DFT results

Task: estimate the DFT (r2SCAN) result for TcPt8 (I4/mmm).
Answer: V/N 15 Å3/atom

Task: estimate the DFT (r2SCAN) result for M-SmTaO<sub>4</sub>.
Answer: V/N 13 Å3/atom

Q: What does DFT (PBEsol) give for W<sub>3</sub>Re (Fm-3m)?
A: The V/N is 15 Å3/atom.

Q: What does hybrid DFT (HSE06) give for Sr2AlNbO6 (Fm-3m)?
A: The V/N is 12 Å3/atom.

Task: estimate the DFT (r2SCAN) result for Tl<sub>3</sub>AsO<sub>4</sub> (P6<sub>3</sub>).
Answer: V/N 22 Å3/atom

Task: estimate the DFT (r2SCAN) result for Ga<sub>2</sub>GeO<sub>5</sub> (Cmcm).
Answer: V/N 11 Å3/atom

Q: What does r²SCANh give for ordered Ba<sub>0.5</sub>Sr<sub>0.5</sub>TiO<sub>3</sub> (P4/mmm)?
A: The V/N is 12 Å3/atom.

Task: estimate the DFT (r2SCAN) result for SrEr<sub>2</sub>O<sub>4</sub> (Pnma).
Answer: V/N 14 Å3/atom

Task: estimate the r²SCAN+rVV10 result for Co<sub>3</sub>O<sub>2</sub>F<sub>4</sub> (P2<sub>1</sub>/c).
Answer: V/N 10 Å3/atom

Q: What does DFT (r2SCAN) give for Ta<sub>24</sub>Al<sub>16</sub>SiN<sub>8</sub> (R3) (no spin)?
A: The V/N is 15 Å3/atom.

Task: estimate the DFT (r2SCAN) result for ThGeN (P2<sub>1</sub>/m).
Answer: V/N 20 Å3/atom

Q: What does DFT (r2SCAN) give for Tb<sub>6</sub>AuSb<sub>5</sub> (C2/m)?
A: The V/N is 29 Å3/atom.